Q: What does r2SCAN+rVV10 give for pyrite-type nickel diphosphide?
A: The net magnetic moment μ is 0.00 μB per atom.

Q: What does r2SCAN meta-GGA give for Ni1 Si4 in P$\bar{3}$m1, no. 164?
A: The net magnetic moment μ is 0.00 μB per atom.

Q: What does r2SCAN meta-GGA give for Na3VO4 in P-421c?
A: The net magnetic moment μ is 0.00 μB per atom.

Task: estimate the r2SCAN meta-GGA result for Au1 Dy1 In1 in P$\bar{6}$2m, no. 189 (remark: 4f moments left out).
Answer: net magnetic moment μ 0.00 μB per atom